According to DFT-r2SCAN, an O atom (bonded to 2 In and 2 Ga; 3.79 Å from the defect) at interstitial H (charge -1; as a hydroxyl; nearest metals Ga at 2.4 Å, Zn at 2.7 Å, In at 2.7 Å, Ga at 2.9 Å and Ga at 3.0 Å) in a-InGaZnO4 (remark: such values missed their lab check; a learned potential made the glass; metals trap two of the electrons, and in HSE06 such forms are almost never as stable as charge +1; includes a lasting rearrangement of the glass) has a quadrupole coupling C_Q of ¹⁷O of 2.84 MHz and a field-gradient asymmetry η of 0.58.
At the ωB97M-V/C-PCM//B3LYP-D4 level, the aqueous cleavage of the Ge-O bond of GeH2(SiH3)-OH (a cluster model of SiGe) by acid hydrolysis with H3O⁺ (3 further explicit waters, etchant at 1 mol/L, associative path) (remark: this method missed its lab check) shows a Gibbs energy of the reactant complex relative to the separated reactants (25 °C) of 22.7 kJ/mol, a Gibbs energy of the first transition state relative to the separated reactants (Ge-O forms and H transfer, 25 °C) of 32.3 kJ/mol, a Gibbs energy of the intermediate relative to the separated reactants (adduct, 25 °C) of 17.1 kJ/mol and a Gibbs energy of the product complex relative to the separated reactants (25 °C) of 22.7 kJ/mol.
According to DFT-r2SCAN, a Zn atom (bonded to 4 O; 3.27 Å from the defect) at an O vacancy holding one H (charge +1; as H on metal; the missing O was bonded to 1 In and 2 Ga; nearest metals In at 1.9 Å, Ga at 2.4 Å, Ga at 2.7 Å, Zn at 3.2 Å and Zn at 3.3 Å) in a-InGaZnO (In:Ga:Zn = 2:1:1) (remark: such values missed their lab check; a learned potential made the glass) has a quadrupole coupling C_Q of ⁶⁷Zn of -32.5 MHz and a field-gradient asymmetry η of 0.83.
According to B3LYP-D4/C-PCM, the third transition state in the aqueous cleavage of the Si-N bond of Si(NH2)2F-NHSiH3 (a cluster model of silicon nitride) by HF2⁻ with NH4⁺ (3 further explicit waters, etchant at 1 mol/L, its parts already together, associative path; at this point: Si-F forms) has a Si-N distance (bond to the leaving group) of 1.715 Å, a magnitude of the imaginary frequency of 96 cm-1, a Si-F distance (forming bond) of 2.657 Å and an angle between the forming bond and the bond to the leaving group of 177 degrees.
At the r2SCAN on r2SCAN+rVV10 geometries level, one N2 molecule in hydrogenated amorphous silicon nitride (SiN:H) with 20% H (modelled as Si44N62H26) (at one cell's bottleneck, in a ring of 6 Si and 6 N atoms, centred 1.52 Å from the nearest atom of the undisturbed glass, closest contact N to H 2.03 Å) (remark: not checked against measurements; the glass is a bond-switching model; for the intact gas, which may also react with the glass) shows a barrier to permeation (highest point of the easiest path through the glass, relative to the free gas) of 3.57 eV and a barrier to diffusion (highest point of the easiest path through the glass, relative to the lowest site) of 2.98 eV.
According to HSE06 on r2SCAN geometries, one extra In atom in carbon-doped silicon oxide (SiCOH) with a 1:3 methyl-to-Si ratio (net charge +1, mean of the cells) (remark: not checked against measurements; the glass is a bond-switching model) has a barrier to migrate 10 Å from its lowest site of 0.57 eV.
According to harmonic transition-state theory on r2SCAN+rVV10//rev-vdW-DF2, the surface reaction AlH2F* → AlHF* + H* on the Al-terminated γ-TiAl(110) surface (remark: the same calculation in rev-vdW-DF2 missed its lab check on barriers; the slab's lower magnetic state isn't used) has a log10 of the backward rate constant in s⁻¹ (300 °C, per site at unit coverages) of 8.6 and a log10 of the reaction probability per collision from the gas (300 °C) of 0.0.
According to PW6B95-D3(BJ)//ωB97X-D3(BJ), the gas-phase abstraction Ru(cymene)(tmm) + OH → Ru(cyclo[C(C(CH3)2)CHCHC(CH3)CHCH])(tmm) + H2O (cymene: p-cymene, tmm: trimethylenemethane) (remark: the same calculation in ωB97M-V missed its lab check on activation energies) has an activation enthalpy at 298 K (from separated reactants, doublet path) of -39.6 kJ/mol.